{"compound": "bare cubic TaN(100), distorted", "system": "C atom (bonded to 3 H and C) of intact adsorbed EtSH, coverage 0.65 per nm²", "method": "r²SCAN ΔSCF on r²SCAN+rVV10 geometries", "remark": "not checked against measurements; the thin slab distorts; the surface is metastable, as it has a lower form; the slab is probably too thin, so it may be 0.4 eV off", "initial-state part of the C 1s shift (relative to C bonded to 3 H and C in gaseous EtSH, after adding the adsorbate-free surface's work function) [eV]": 0.78}
{"compound": "monoclinic ZrO2", "space_group": "P21/c", "system": "As on Zr's site", "method": "r²SCAN with HSE06 band edges", "remark": "this method missed its lab check", "highest stable charge [e]": 1, "lowest stable charge [e]": -1}
{"compound": "2H-WS₂ (P63/mmc) substitutionally doped with arsenic to 3.7×10²⁰ cm⁻³ (1% of the sulfur sites)", "system": "non-SOC calculation, bulk layered phase, ordered array of charge-neutral dopants, undoped lattice constants from r2SCAN+rVV10", "method": "TASK on r²SCAN+rVV10 geometries", "remark": "not checked against measurements", "Fermi level below the valence band edge (undoped host with as many holes in jellium) [eV]": 0.279}
{"compound": "amorphous In-Zn-O with In:Zn = 1:1", "system": "In atom (bonded to 6 O; 2.68 Å from the defect) at interstitial H (charge +1; as a hydroxyl; nearest metals Zn at 2.2 Å, Zn at 2.4 Å, Zn at 2.5 Å, In at 2.6 Å and In at 2.7 Å)", "method": "DFT-r2SCAN", "remark": "such values missed their lab check, which had only other elements; a learned potential made the glass; includes a lasting rearrangement of the glass; the sign means little, as η is near 1", "quadrupole coupling C_Q of ¹¹⁵In [MHz]": -130, "field-gradient asymmetry η": 0.95}
{"compound": "Mg/Zr co-substituted wurtzite Al₀.₇₅Sc₀.₂₅N with cation-site fractions of 8.33% Mg and 8.33% Zr", "system": "σ = 0, monodomain, single SQS configuration, Al₂₈Sc₁₂Zr₄Mg₄N₄₈", "method": "r²SCAN+rVV10", "remark": "not checked against measurements", "elastic constant C11 [GPa]": 293, "elastic constant C12 [GPa]": 147, "elastic constant C13 [GPa]": 133, "elastic constant C33 [GPa]": 189, "elastic constant C44 [GPa]": 99}
{"compound": "single F atom adsorbed on monolayer WSe₂", "method": "transition-state theory on HSE06//r²SCAN+rVV10 with r²SCAN+rVV10's prefactor", "remark": "the same calculation in r2SCAN+rVV10 missed its lab check on barriers", "rate per path of hopping in the easiest direction (25 °C) [s⁻¹]": 970000, "rate per path of hopping in the easiest direction (100 °C) [s⁻¹]": 2.1e+07, "rate per path of hopping in the easiest direction (250 °C) [s⁻¹]": 7.2e+08, "rate per path of hopping in the easiest direction (400 °C) [s⁻¹]": 5.1e+09}
{"compound": "t-HfO₂:Nd (P42/nmc) with 6.25% Nd on the cation sublattice and 1.56% charge-compensating V_O on the O sublattice", "system": "zero stress, one Hf₃₀Nd₂O₆₃ special quasirandom structure (SQS)", "method": "DFT-r2SCAN", "remark": "not checked against measurements; the tetragonal cell is distorted, and is tetragonal only on average", "mean optical permittivity": 4.69}
{"compound": "decomposition of adsorbed hexafluoroacetylacetonate to adsorbed CF₃C(O)CC(CF₃)O and adsorbed H on Cu(111)", "system": "hfac: hexafluoroacetylacetonate", "method": "r²SCAN+rVV10//rev-vdW-DF2", "remark": "the same calculation in rev-vdW-DF2 missed its lab check", "activation barrier from the adsorbed reactant [eV]": 1.15}
{"compound": "bare (0001) face of ruthenium", "system": "reaction HfCp(NMe2)3 → C11H22HfN3* + H* (by C-H scission; HfCp(NMe2)3 = (cyclopentadienyl)tris(dimethylamido)hafnium) at a full inhibitor layer of bis(dimethylamino)dimethylsilane (bound by SiMe2(NMe2)2 → SiC6H17N2* + ½ H2; 1.9 per nm²), slab cell with a surface area of 1.57 nm²", "method": "optB88-vdW//r²SCAN+rVV10", "remark": "not checked against measurements; the inhibitors move aside, over an unknown barrier", "reaction energy (from the separated reactants to the adsorbed products) [eV]": -0.27}
{"compound": "the gas-phase dissociative ionization e⁻ + FeI3 → FeI2⁺ + I + 2 e⁻", "method": "PBE0-D3(BJ)//ωB97X-D3(BJ)", "remark": "not checked against measurements; includes a large, rough spin-orbit shift; a ground state's spin is unsure", "thermochemical threshold energy at 0 K [eV]": 10.48}
{"compound": "gas-phase reaction Zr(CH2SiMe3)(NMe2)3 → Zr(NMe2)3 + CH2SiMe3", "method": "a collision-limit estimate on ωB97M(2)//PBE0-D3(BJ)", "remark": "not checked against measurements", "log10 of an upper bound on the high-pressure rate constant in s⁻¹ (200 °C)": -15.4, "log10 of an upper bound on the high-pressure rate constant in s⁻¹ (300 °C)": -9.1, "log10 of an upper bound on the high-pressure rate constant in s⁻¹ (400 °C)": -4.7}
{"compound": "bare NiSi(010), in the setting Pnma, whose b is the shortest axis", "system": "surface Ni atom (bonded to 4 Si, and to C of the adsorbate; level with the adsorbate-free surface's top heavy atom) beside reacted CF2 (split into CF (on Ni and Si) and F (on Si)), coverage 0.89 per nm²", "method": "r²SCAN on r²SCAN+rVV10 geometries", "remark": "the thin slab distorts; the surface is metastable, as it has a lower form; other products may be lower", "Bader charge of Ni (ground state) [e]": -0.35, "Bader charge of Ni (with the core hole, counting its charge) [e]": -0.01}